Simulation summary

Formula; Symmetry; System; Method; Remark; log₁₀ c_v for 50% F trapping at 100 °C (c_v in vacancies per host atom); log₁₀ c_v for 50% F trapping at 400 °C (c_v in vacancies per host atom); log₁₀ c_v for 50% F trapping at 800 °C (c_v in vacancies per host atom)
MoN; Pnma; F trapped at a vacancy of Mo; RPBE on rescaled r²SCAN geometries; not checked against measurements; -28.8; -16.2; -10.4